Simulation summary

DFT-PBE run on Sc5AlN6 in C2/m, +1% biaxial strain in the (001) plane (remark: doubtful: the gap is so narrow that the bands may be crossed or inverted) finished: calculated energy band gap = 0.14 eV